1. Cu<sub>2</sub>HfSe<sub>4</sub>Zn (space group I-4, no. 82): PBE0-1/3 calculated smallest valence-to-conduction band gap at the same k-point 3.860 eV
2. Ge<sub>2</sub>HfO<sub>8</sub>Pb (space group Pmmm, no. 47): vdW-DF3-opt1 calculated smallest valence-to-conduction band gap at the same k-point 0.469 eV
3. SrAlInSnO6 (space group R3): GW (G0W0@r²SCAN) calculated smallest valence-to-conduction band gap at the same k-point 4.225 eV
4. CaGaAsO (space group P63mc), on the lattice of CaAlAsO: HSE06 hybrid DFT calculated smallest valence-to-conduction band gap at the same k-point 2.651 eV
5. LuCu2GaS4 (space group I-4): DD-RSH-CAM calculated smallest valence-to-conduction band gap at the same k-point 3.321 eV
6. orthorhombic antimony trisulfide: TM calculated smallest valence-to-conduction band gap at the same k-point 1.442 eV; vs measured: smallest direct gap = 1.72 eV (single crystal, direct, optical absorption)
7. KNa2P (space group Pmmn), +1.5% biaxial strain in the (001) plane: DFT (PBEsol) calculated smallest valence-to-conduction band gap at the same k-point 0.307 eV
8. CsO<sub>3</sub>RbSn<sub>2</sub> (space group R-3m, no. 166), 3 GPa: DD-r²SCANH calculated smallest valence-to-conduction band gap at the same k-point 2.112 eV
9. ordered In<sub>0.25</sub>Ga<sub>0.75</sub>P<sub>0.5</sub>As<sub>0.5</sub> (space group R3m, no. 160): HSE06 hybrid DFT calculated smallest valence-to-conduction band gap at the same k-point 0.987 eV
10. CoS<sub>4</sub>Sb (space group C2/m, no. 12): HSEsol calculated smallest valence-to-conduction band gap at the same k-point 1.508 eV
11. tetragonal silicon disulfide (space group I-42d, no. 122), uniaxial strain ε = -4.5% along [001]: HSE06 hybrid DFT calculated smallest valence-to-conduction band gap at the same k-point 4.330 eV
12. Cd2SnO4 (space group Pbam), -1.2% biaxial strain in the (100) plane: rev-vdW-DF2 calculated smallest valence-to-conduction band gap at the same k-point 0.615 eV